First-principles data

HSE run on cadmium oxide (CdO) (P6_3mc), neutral vacancy on the Cd sublattice (VCd) (site 1 of 2), 32-atom simulation cell, O-rich chemical potentials (remark: doubtful: it includes the strain energy of another functional's geometry) finished: defect formation energy = 3.83 eV